Calculated properties

We ran PBEsol on a (110)-oriented HfTi₂Sb surface (#63) (7.6 Å film) and found that its electronic DOS in a window of about ±0.2 eV centered on the Fermi energy is 1.370 states/eV per atom.
We ran PBEsol on a (001) film of Ti3Zn2O (about 8 Å thick (on the ordered crystal's own axes), with Zr for the outermost Ti) and found that its E_vac − EF is 3.44 eV.
When V₂SeS₃H₂ (#6) is calculated with r2SCAN+D3(BJ), the optical absorption threshold at 10 per micron is 2.102 eV, the reflectance at 589 nm is 46.66 %, the refractive index at a wavelength of 589 nm is 5.266, the extinction coefficient k at 589 nm is 0.476, the refractive index at a wavelength of 193 nm is 1.003 and the extinction coefficient k at 193 nm is 2.068.
When HfZr2Cu (P4/mmm) is calculated with r2SCAN+SOC, the electronic DOS in a window of about ±0.4 eV centered on the Fermi energy is 0.847 states/eV per atom.
When a neutral N vacancy defect (Vac_{N}) in Y₂NCl₃ (#60) (24-atom cell, from the pure elements) is calculated with HSE06 (remark: doubtful: it includes the strain energy of another functional's geometry), the defect formation enthalpy ΔHf is 4.75 eV.
When a (010)-oriented RbCo₃O₆ surface (#12) (12.6 Å film) is calculated with PET-OMat-S (machine-learned potential), the γ_surf is 0.90 J/m^2.
When AgAuPdSn (#216) is calculated with PET-OMat-S (machine-learned potential), the mean atomic volume is 18.4 Å³ per atom.
When Ir replacing W (Ir_{W}) in WB (#15) (1 in 14) is calculated with r2SCAN+SOC, the electronic DOS in a window of about ±0.4 eV centered on the Fermi energy is 0.365 states/eV per atom.
We ran HISS on Nb₃Ag₂ (#139) and found that its computed band-gap energy is 0.00 eV.
We ran PBEsol on Al2AsSb (I-42d) and found that its bulk modulus K is 62 GPa.
We ran PET-OMAD-S (machine-learned potential) on the (10-10) surface of Hf3Ir3GaGe2 (P-62m) (5.6 Å film) and found that its γ_surf is 2.47 J/m^2.
When ZrAuCuNi₃ (#160) is calculated with EAM (force field), the Hill-averaged shear modulus GH is 56.21 GPa, the isotropic Young's modulus in the Voigt–Reuss–Hill (VRH) scheme is 151.1 GPa, the frequency of the highest optical mode at Γ in the computed cell is 376.6 cm⁻¹, the enthalpy of mixing ΔH_mix from the F4̄3m end members ZrAuCu₄ and ZrAuNi₄ is 6.679 meV/atom, the νH is 0.344 and the longitudinal wave velocity of the polycrystalline aggregate is 4.664 km/s.
When Al replacing Co (Al_{Co}) in CoAu₂AgIn (#156) (1 in 6) is calculated with HSE06 (remark: doubtful), the total spin moment per cell is 10.03 μ_B.
When Se replacing N (Se_{N}) (site 6 of 6) in HfZr₄NbN₆ (#156) (1 in 18) is calculated with HSE03, the electronic DOS in a window of about ±0.4 eV centered on the Fermi energy is 0.290 states/eV per atom.
We ran MVS on a neutral Nb vacancy in Nb2Cr (I4/mmm) (27-atom cell) and found that its electronic DOS in a window of about ±0.4 eV centered on the Fermi energy is 1.169 states/eV per atom.
When Sn replacing Sb (Sn_{Sb}) in A15 V₃Sb (1 in 8) is calculated with HSE06, the ΔE_sub is 0.69 eV.
We ran optPBE-vdW on a (010)-oriented TiNbMo₅ surface (#42) (11.2 Å film) and found that its computed band-gap energy is 0.00 eV.
We ran r2SCAN+SOC on Y₈PTe₄Se₃ (#166) and found that its electronic DOS in a window of about ±0.4 eV centered on the Fermi energy is 0.394 states/eV per atom.
When a (100)-oriented ZrRh₂ surface (#62) (8.3 Å film) is calculated with r2SCAN, the computed band-gap energy is 0.00 eV.
When a (100)-oriented ordered Sr₀.₅Ca₀.₅Te₂ surface (#125) (10.3 Å film) is calculated with HSE06, the γ_surf is 0.39 J/m^2.
When the (110) surface of MgYNiCu (F-43m) (4.6 Å film) is calculated with SevenNet-l3i5 (machine-learned potential), the γ_surf is 0.76 J/m^2.
We ran HSE06 on a (101̄0)-oriented MnNi₃Ga₂ surface (#164) (10.5 Å film) and found that its net magnetic moment μ is 0.97 Bohr magnetons per atom.
We ran HSE06 on a (100)-oriented Co₂Ge surface (#62) (9.9 Å film) and found that its electronic DOS in a window of about ±0.2 eV centered on the Fermi energy is 0.161 states/eV per atom, its near-EF spin polarization is 34.19 % and its largest atomic spin magnetic moment is 2.025 μ_B.
When a 2D sheet of HfZr₂S₃Se₃ (#146) (3 layers) is calculated with HSE06+D3, the mean NN distance is 2.581 Å, the distance between the outermost atomic planes is 15.27 Å and the average interlayer distance d is 6.138 Å.
We ran HISS+SOC on a (100)-oriented Li₂BaGeO₄ surface (#121) (5.4 Å film) and found that its computed band-gap energy is 5.00 eV.
When a neutral native Ca interstitial (Caᵢ) in CaMgCu (#57) (24-atom cell, from the pure elements) is calculated with HSE06 (remark: doubtful: it includes the strain energy of another functional's geometry), the defect formation enthalpy ΔHf is 2.93 eV.
When a neutral Cd vacancy (site 3 of 4) in Mg2Cd4SeTe5 (Pmm2) (24-atom cell, from the pure elements) is calculated with HSE06 (remark: doubtful: it includes the strain energy of another functional's geometry), the defect formation enthalpy ΔHf is 3.88 eV.
When a neutral O interstitial defect (Oᵢ) in MnGa₄Al (#140) (24-atom cell, from the pure elements) is calculated with r2SCAN (remark: doubtful: it includes the strain energy of another functional's geometry), the defect formation enthalpy ΔHf is -2.05 eV.
When a (010) thin film of Hf₃Pd₂NiGaAl₂ (about 12 Å thick ({10-10} on the underlying hexagonal axes)) is calculated with HSE12, the electronic DOS in a window of about ±0.2 eV centered on the Fermi energy is 0.362 states/eV per atom.
We ran LDA on ordered InTe₀.₅Se₀.₅ (#166) and found that its electronic DOS in a window of about ±0.2 eV centered on the Fermi energy is 0.489 states/eV per atom and its mean carrier speed at the Fermi energy is 7.978 10⁵ m/s.
We ran PBEsol on RhZnSn (F-43m) and found that its electronic DOS in a window of about ±0.2 eV centered on the Fermi energy is 0.501 states/eV per atom, its mean carrier speed at the Fermi energy is 8.372 10⁵ m/s, its Hill-averaged shear modulus GH is 24.76 GPa, its isotropic Young's modulus in the Voigt–Reuss–Hill (VRH) scheme is 69.61 GPa, its second-order elastic constant C11 is 150.6 GPa and its second-order elastic constant C12 is 109.6 GPa.
When a (001)-oriented Ta₂Cr surface (#139) (14.5 Å film) is calculated with r2SCAN, the electronic DOS in a window of about ±0.2 eV centered on the Fermi energy is 0.814 states/eV per atom.